crystal & space group & system & method & result \\
\hline
Ti$_3$MoN$_4$ & Pm-3m & - & DFT-r2SCAN & G-modulus 167 GPa; Young modulus 425 GPa \\
Cd$_2$Si$_2$As$_3$P & C2 & - & QSGW & calculated bandgap 2.02 eV \\
Fe$_6$Co(11-26) surface & R-3m & - & DFT-r2SCAN & surface formation energy 2.70 J/m^2 \\
Ti$_3$Se$_4$ & P6$_3$/m & - & DFT-r2SCAN & density 5.00 g cm⁻³; energy above the convex hull of competing phases -31 meV per atom; cohesive energy of the solid 4.82 eV/atom; electronic density of states at the Fermi level N(E$_F$) 0.38 per eV per atom \\
Pd$_3$S & Cmcm & - & DFT-r2SCAN & magnetic moment per atom 0.00 μB per atom \\
YInTe3 & Cmc21 & - & r2SCAN+rVV10 & formation energy from the elements -1.03 eV/atom \\
UMg$_3$Ni$_8$ & R3m & - & DFT-r2SCAN & G-modulus 63 GPa; Young modulus 165 GPa \\
Ca$_3$MgFe$_2$(CO$_3$)$_6$ & P-3 & - & DFT-r2SCAN & formation energy from the elements -2.06 eV/atom \\
CrGa$_4$ & Im-3m & - & DFT-r2SCAN & density 6.26 g cm⁻³; energy above the convex hull of competing phases -49 meV per atom; cohesive energy of the solid 3.07 eV/atom; electronic density of states at the Fermi level N(E$_F$) 0.08 per eV per atom \\
cerium iron hydride CeFe2H6 & Cmmm & (111)-oriented surface & DFT-r2SCAN & vacuum work function 3.70 eV \\
Ca$_4$AsCl$_5$(010) surface & Cmmm & - & DFT-r2SCAN & surface formation energy 0.21 J/m^2 \\
NaYZrS4 & P2/m & - & DFT-HSE06 & calculated bandgap 2.00 eV \\